Computed values

Within DFT-PBEsol, AgCu2PSe4 (I-42m) is found to have a formation enthalpy of -0.1 eV atom⁻¹.
Within DFT-r2SCAN, Y3Hg2In (P4/mmm) is found to have a unit-cell parameter a of 3.706 Å, a unit-cell edge length c of 11.28 Å, a density of 8.389 g/cm³, an average nearest-neighbour interatomic distance of 3.214 Å and a mean bond length at the Hg site for 14-fold coordination of 3.425 Å.
scheelite SrWO4 (I41/a) was studied in DFT-r2SCAN, where its wavenumber of the lowest-lying optical phonon at the Brillouin zone centre (negative if imaginary) equals 74.90 cm⁻¹, its mean high-frequency relative permittivity equals 3.344, its orientationally averaged refractive index in the long-wavelength limit equals 1.829 and its signed birefringence (n_ε − n_ω) equals 0.009. Experimentally, it has a refractive index of 1.8678 (scheelite, single crystal, at 808 nm, along c, minimum deviation prism).
Within r2SCAN+SOC, Ge3MnNi4 (Im-3m) (remark: not the ground state) is found to have a density of states N(E) averaged over approximately E_F ± 0.2 eV of 0.399 states/eV per atom, a maximum local spin moment of 3.851 Bohr magnetons and a highest atom-resolved orbital moment m_L in absolute value of 0.010 Bohr magnetons.
CaF6Re (R-3) was studied in DFT-HSE06, where its maximum local spin moment equals 1.812 Bohr magnetons.
1T-HfSe2 (P-3m1) (-2.4% uniaxial strain along [11-20], other dimensions held) was studied in rev-vdW-DF2, where its wavenumber of the lowest-lying optical phonon at the Brillouin zone centre (negative if imaginary) equals 92.63 cm⁻¹.
ordered Sn0.5Ge0.5 (C2/m) was studied in DFT (LDA), where its density of states N(E) averaged over approximately E_F ± 0.2 eV equals 0.017 states/eV per atom.
Within DFT-r2SCAN, BrNaO6Ra2 (Fm-3m) (remark: doubtful) is found to have a directional harmonic mean hole mass ⟨1/m_h*⟩⁻¹ of 2.756 mₑ.
Within DFT-r2SCAN, ilmenite NiO3Ti (remark: not the ground state) is found to have a maximum local spin moment of 1.656 Bohr magnetons. In the lab, NiO3Ti (R-3) shows an ordered moment of 2.3 μB (for Ni, neutron diffraction).
BeZnSn2As4 (I-4) was studied in DFT-PBEsol (remark: without LO-TO splitting), where its highest Γ-point phonon frequency equals 513 cm⁻¹.
ordered Si0.5Ge1.5N2O (P1) was studied in DFT-r2SCAN, where its mean bond length at the Si site for 4-fold coordination equals 1.706 Å.
Within WC, CdCsLiS2 (I-4m2) is found to have an average volume per atom of 25 Å³/atom.
RbNaBe2P2 (P4mm) was studied in DFT-r2SCAN (remark: without LO-TO splitting), where its highest Γ-point phonon frequency equals 584 cm⁻¹.
Co4SbAs3S4 (P1) was studied in DFT-HSE06, where its density equals 6.646 g/cm³, its average nearest-neighbour interatomic distance equals 2.284 Å, its unit-cell parameter a equals 5.616 Å, its unit-cell edge length b equals 5.621 Å, its unit-cell edge length c equals 5.624 Å and its mean bond length at the As site for 4-fold coordination equals 2.356 Å.
Within evGW0@r2SCAN, Cl2GaI (C2/m) is found to have a theoretical E_gap of 5.9 eV.
KLaO6Zr2 (Imm2) was studied in PBEsol+U, where its theoretical minimum direct energy gap equals 3.613 eV.
ordered Ge0.2Si0.8 (I-4m2) (at 0.5 GPa) was studied in DD-PBE0, where its theoretical E_gap equals 0.9 eV. Measurements on Ge0.2Si0.8 (alloy, amorphous) find an optical gap of 1.62 eV (film, hydrogenated (a-Si1-xGex:H), glow discharge).
Within DFT-PBEsol, ordered Sc0.625Al0.375N (Pmmm) is found to have an effective mass of electrons of 0.19 mₑ.
CsNaZrF6 (P312) was studied in BEEF-vdW, where its average volume per atom equals 22 Å³/atom.
Within DFT-r2SCAN, NiPdSc2 (P4/mmm) is found to have an average band velocity magnitude at E_F of 6.119 10⁵ m/s.
Within rVV10, Pt2S6Zr (C2/m) is found to have a formation enthalpy of -0.8 eV atom⁻¹.
Within TASK, MgNSY (P4/mmm) is found to have a directional harmonic mean hole mass ⟨1/m_h*⟩⁻¹ of 0.411 mₑ.
Within DFT (LDA), ClN3Pb (P21/m) (remark: doubtful: it includes the strain energy of another functional's geometry) is found to have a formation enthalpy of -0.3 eV atom⁻¹.
LiGeNO (R3m) was studied in B1WC, where its theoretical E_gap equals 3.9 eV.